Calculated properties

Compound & Symmetry & System & Method & Result \\
\hline
Sb$_{4}$TeSe$_{3}$Cl$_{4}$ & P3m1 & (0001) biaxial strain, ε = -2.4% & HSE06+D3 & effective mass of electrons 0.24 m_0 \\
RuSi$_{2}$ & P4/mmm & - & DFT-r2SCAN & Debye temperature Θ$_{D}$ from the average sound velocity 583.5 K \\